DFT results

Crystal; Symmetry; Method; Remark; Result; measured
film of hexagonal AlN(10-10) on orthorhombic Al4CO4(110); -; r2SCAN+rVV10 with HSE06 band edges; -; "valence offset (film less substrate) -0.0760 eV; conduction offset (film less substrate) 0.360 eV"; -
film of cubic Cu3VSe4(100) on cubic Si(100); -; r2SCAN+rVV10 with HSE06 band edges; -; "valence offset (film less substrate) -0.180 eV; conduction offset (film less substrate) 0.401 eV"; -
cubic SrTl(111)/rhombohedral Ba3P2O8(0001); -; r2SCAN+rVV10; this method failed a lab check: work of separation; work of separation 0.774 J/m²; -
orthorhombic CuTe(001)/orthorhombic MoO3(100); -; r2SCAN+rVV10; this method failed a lab check: work of separation; work of separation 0.302 J/m²; -
trigonal HfS2(0001)/rhombohedral InSe(0001), lattice match 2; -; r2SCAN+rVV10; -; "work of separation 0.232 J/m²; shortest distance across 3.43 Å; interface dipole 0.0677 eV"; -
ZrNBr on HfNBr; -; r2SCAN+rVV10; -; "binding energy 14.1 meV/Å²; spacing 3.50 Å; interface dipole 0.00368 eV"; -
trigonal Ag2F(01-11)/cubic TiRu(110); -; r2SCAN+rVV10; -; "work of separation 2.57 J/m²; shortest distance across 1.94 Å; contact potential 0.226 eV"; -
Pm-3m RuAl(100) on R3m BaTiO3(11-20); -; r2SCAN+rVV10 with HSE06 band edges; this method failed a lab check: a barrier's change between two metals on one substrate; "electron barrier 0.314 eV; hole barrier 3.35 eV"; -
cubic Pt(111)/cubic HfO2(110) contact, lattice match 3; -; r2SCAN+rVV10 with HSE06 band edges; this method failed a lab check: a barrier's change between two metals on one substrate; "electron barrier 2.87 eV; hole barrier 2.56 eV"; Pt on HfO2: Schottky barrier for electrons 3.3 eV (film, from band gap minus valence band offset, XPS), Schottky barrier for holes 2.8 eV (film, valence band top relative to Pt Fermi level, XPS)
cubic Ag(100)/tetragonal Sr3Ti2O7(001); -; r2SCAN+rVV10; -; "shortest distance across 2.56 Å; interface dipole 1.85 eV"; -
tetragonal TaNi2(110)/trigonal ZrSe2(0001) contact; -; r2SCAN+rVV10 with HSE06 band edges; this method failed a lab check: a barrier's change between two metals on one substrate; "electron barrier 0.145 eV; hole barrier 0.700 eV"; -
SrAs2O6; P-31m; DFT-HSE06; -; "computed least direct gap 5.87 eV; computed band gap with spin-orbit coupling 5.60 eV"; -
cubic AcH2(111)/hexagonal Mg(10-10), lattice match 3; -; r2SCAN+rVV10; -; "work of separation 1.03 J/m²; shortest distance across 2.04 Å; contact potential -1.24 eV"; -
tetragonal WSi2(110)/rhombohedral Al2O3(01-12), lattice match 2; -; r2SCAN+rVV10; -; "shortest distance across 1.90 Å; interface dipole 0.845 eV"; -
P42/mnm SnO2(110) on Pbcn AlTaO4(010); -; r2SCAN+rVV10; -; "work of separation 1.28 J/m²; shortest distance across 1.81 Å; interface dipole 0.412 eV"; -
TiSi2(001) (Cmcm)/cubic TaN(100), lattice match 2; -; r2SCAN+rVV10; -; "work of separation 2.24 J/m²; shortest distance across 2.10 Å; contact potential 1.47 eV"; -